According to r2SCAN meta-GGA, Tl2AgRhH6 (P-3m1) has an average electron effective mass of 0.49 m_0.
According to PBEsol+U, tetragonal InMn2CuTe4 (No. 121) has an average electron effective mass of 0.16 m_0.
At the BEEF-vdW level, trigonal SnInS3 (No. 162) shows an average electron effective mass of 0.19 m_0.
At the r2SCAN meta-GGA level, InAlO3 (R32) shows an average electron effective mass of 0.29 m_0.
According to PBEsol+D3, cubic Be4SO7 (No. 216) has an average electron effective mass of 0.32 m_0.
According to r2SCAN+D3(BJ)-ATM, monoclinic PdNa2O3 (No. 12) has an average electron effective mass of 1.38 m_0.
At the r2SCAN meta-GGA level, tetragonal ordered Mg0.25Hg0.75S (No. 121) shows an average electron effective mass of 0.10 m_0.
According to r2SCAN meta-GGA, rhombohedral SnPb3Te4 (No. 166) (remark: doubtful) has an average electron effective mass of 0.15 m_0.
At the r2SCAN meta-GGA level, La8Se11S (Pm) shows an average electron effective mass of 0.46 m_0.
At the r2SCAN+rVV10 level, trigonal AlLaCN2O2 (No. 156) shows an average electron effective mass of 1.32 m_0.
According to r2SCAN+rVV10, trigonal Sn2TiS4Se2 (No. 164) (remark: doubtful) has an average electron effective mass of 0.50 m_0.
According to r2SCAN meta-GGA, rhombohedral Mg3Ba3SbAs2H3 (No. 146) has an average electron effective mass of 0.38 m_0.